RPBE//rev-vdW-DF2 predicts that RhCl(PF3)2* dissociation into RhCl(PF3)* and PF3* on Rh(111) with 3.8 preadsorbed NH per nm² (slab area 1.57 × 10⁻¹⁴ cm² per cell) has an energy of the transition state relative to the gas-phase reactant of -1.17 eV and an energy of the transition state less that on the clean surface, both relative to the gas of 0.23 eV.

r2SCAN+rVV10 predicts that a T-phase (P42/nmc) Hf0.5Zr0.5O2 (101) film with 5 layers of metal ions and vacuum on both sides (indexing cell 3.6 × 3.6 × 5.2 Å, alternate-plane Hf/Zr order, adsorbate per face: 4 O as peroxide per 45 Å²) (remark: not checked against measurements; it may have no barrier to the lower form; only metastable) has a mean bond length of O bound to 3 cations (at the face with the higher vacuum level) of 2.10 Å, a mean Bader charge of O bound to 3 cations (at the face with the higher vacuum level) of -1.31 e, a mean bond length of O bound to 4 cations (at the face with the higher vacuum level) of 2.22 Å, a mean Bader charge of O bound to 4 cations (at the face with the higher vacuum level) of -1.35 e, a mean bond length of peroxide O bound to 2 cations (at the face with the higher vacuum level) of 2.17 Å and a mean Bader charge of peroxide O bound to 2 cations (at the face with the higher vacuum level) of -0.67 e.

DFT-r2SCAN gives a Ge dangling bond with three Ge back-bonds in the near-interface region of Ge(001) covered by HfO2 (0.4 Å into the germanium from its upper (001) interface with HfO2 (interface 1)) (remark: one site in one model; shallow levels aren't counted) a stable charge across the gap of Ge of -1 e.

r2SCAN molecular dynamics predicts that the recoil ejection of SiCl3 from the surface of pristine Si(100) in the p(2×2) buckled-dimer reconstruction after an uptake of 6.8 HCl nm⁻² (T = 0 K, supercell area 1.18 nm², one trajectory following a 4.343 eV outward normal recoil of the whole SiCl3 species, with its Si atom 1.03 Å deeper than the topmost atom and 1 Si–Si bond to the surface) has a kinetic energy of the SiCl3 along the normal (at 22.79 fs) of 3.63 eV, a kinetic energy of the SiCl3 along the normal (at 44.79 fs) of 2.67 eV, a kinetic energy of the SiCl3 along the normal (at 73.39 fs) of 1.62 eV, a kinetic energy of the SiCl3 along the normal (at 112.99 fs) of 0.63 eV and a kinetic energy of the SiCl3 along the normal (at 200.99 fs) of 0.11 eV.

DFT-HSE06 gives Zr interstitial migration in α-Al2O3 (path: the lowest for long-range travel along one line, charge +2) (remark: a rival form or path lies close; not checked against measurements) a migration volume (positive if pressure raises the barrier) of 1.7 Å³, a slope of the migration barrier with tensile biaxial strain in the (001) plane of -53 meV/%, a slope of the migration barrier with tensile strain under uniaxial stress along [100] (minimum over orientations) of -67 meV/% and a slope of the migration barrier with tensile strain under uniaxial stress along [100] (maximum over orientations) of 9 meV/%.

PBEsol + Kubo-Greenwood gives N lattice sites left vacant at random in molybdenum nitride Mo2N (I41/amd) (c = 3.1/100 per lattice site, or 9% relative to N sites only, static ions, directional average) (remark: not checked against measurements; the perfect host distorts too; even the perfect host changes shape in PBEsol, so it may not keep this structure) a residual resistivity of 55.4 μΩ cm and a residual resistivity per defect concentration of 18 μΩ cm per % of sites.

r2SCAN+rVV10//rev-vdW-DF2 predicts that the dissociation of adsorbed AlClF2 into adsorbed AlClF and F on the Al/Co-terminated CoAl(110) surface (remark: this method puts whole depositions too far uphill; the slab's lower magnetic state isn't used) has a reaction energy (each species adsorbed separately) of 0.54 eV.

ωB97M-V//ωB97X-D3(BJ) gives the gas-phase dissociative electron attachment e⁻ + HNEtMe → CH2NHMe⁻ + CH3 (parent molecule: ethylmethylamine) (remark: not checked against measurements) a thermochemical threshold energy at 0 K of 3.96 eV.

DFT-PBEsol gives Ti-doped antipolar orthorhombic Pbca HfO2 with 6.25% of the cation sites occupied by Ti (Hf30Ti2O64 SQS supercell, one configuration, matched to the polar phase's (111) plane at +1% biaxial strain, own lowest-energy orientation) (remark: not checked against measurements) a shortest edge of the pseudocubic cell of 5.002 Å, a middle edge of the pseudocubic cell of 5.051 Å and a longest edge of the pseudocubic cell of 5.231 Å.

LAK on r2SCAN geometries predicts that a Zn atom (neighbours O at 1.86, 1.88 and 1.98 Å; nearest metal Zn at 2.89 Å; 2.18 Å from the defect) at an O vacancy (charge +1; the missing O was bonded to 2 In, 1 Ga and 1 Zn; nearest metals Zn at 2.2 Å, In at 2.2 Å, In at 2.4 Å, Ga at 2.8 Å and Zn at 3.2 Å) in amorphous InGaZnO4 (remark: a learned potential made the glass; it may ionize in a larger cell; this form is never the stable one in HSE06) has a net s spin on the atom (in its PAW sphere) of 0.007 electrons, a net p spin on the atom (in its PAW sphere) of 0.011 electrons and a net d spin on the atom (in its PAW sphere) of 0.010 electrons.

optB86b-vdW on r2SCAN geometries predicts that Cu impurity in Mo (Im-3m) (remark: the same calculation in r2SCAN missed its lab check on differences between solutes) has an equilibrium activation energy of diffusion by vacancies, from its most stable site of 3.88 eV.

r2SCAN molecular dynamics gives the recoil ejection of Al from the surface of bare Al(100) (kick along the outward normal to the Al atom, which has 8 Al-Al bonds to the surface and is outermost, 1.27 nm² cell at 0 K, one trajectory after a recoil of 4.473 eV) a gain in potential energy (at 9.34 fs) of 0.26 eV, a gain in potential energy (at 19.43 fs) of 0.77 eV, a gain in potential energy (at 28.42 fs) of 1.23 eV, a gain in potential energy (at 40.16 fs) of 1.83 eV, a gain in potential energy (at 53.35 fs) of 2.43 eV and a gain in potential energy (at 65.9 fs) of 2.92 eV.

PBEsol ΔSCF on r2SCAN+rVV10 geometries gives a surface Hf atom (bonded to 7 O; 1.8 Å below the adsorbate-free surface's top heavy atom) beside reacted SiMe3(OMe) (split into C3H9Si (on O) and CH3O (on Hf)) on OH-terminated m-HfO2(-111) (terminal OH: 2.3 nm⁻², bridging OH: 2.3 nm⁻²) (adsorbed at a surface density of 0.76 × 10¹⁴ per cm²) (remark: its lab check passed, but had no case like this; its calibration, in a metal, may not carry over; other products may be lower; less sure for a transition metal in a compound) a core-level Hf 4f7/2 binding energy (from the vacuum level of the adsorbate-free surface, calibrated to one measured line) of 21.13 eV.

r2SCAN+rVV10 predicts that CH3 on the bare tungsten (110) surface (adsorbed as the whole molecule, 0.88 per square nanometre) has a shortest bond from adsorbate C to surface W of 2.27 Å, a shortest bond from adsorbate H to surface W of 2.21 Å and a largest change in C-H bond length on adsorption of 0.046 Å.

DFT-r2SCAN gives a Ga atom (bonded to 4 O; 3.53 Å from the defect) at an O vacancy (charge +2; the missing O was bonded to 2 Ga and 2 Zn; nearest metals Ga at 1.8 Å, Zn at 2.3 Å, Zn at 2.6 Å, Ga at 2.6 Å and Zn at 3.0 Å) in amorphous Ga-Zn oxide (Ga:Zn = 2:1) (remark: such values missed their lab check; a learned potential made the glass; includes a lasting rearrangement of the glass) a quadrupole coupling C_Q of ⁷¹Ga of 22.6 MHz and a field-gradient asymmetry η of 0.50.

r2SCAN ΔSCF on r2SCAN+rVV10 geometries predicts that a Si atom (in Cl2Si; bonded to 2 Cl, and to O and Si of the surface) of reacted SiCl2 (turned into Cl2HOSi (with OH from the slab, on Si)) on silanol-terminated SiO2 (α-cristobalite, (101) face) with 4.9 single ≡Si–OH sites per nm² (adsorbed at a surface density of 0.61 × 10¹⁴ per cm²) (remark: not checked against measurements; other products may be lower) has a core-level Si 2p3/2 binding-energy shift (relative to Si bonded to 2 Cl in gaseous SiCl2) of -1.09 eV, an initial-state part of the Si 2p3/2 shift (relative to Si bonded to 2 Cl in gaseous SiCl2) of 0.08 eV and a final-state (screening) part of the Si 2p3/2 shift (relative to Si bonded to 2 Cl in gaseous SiCl2) of -1.17 eV.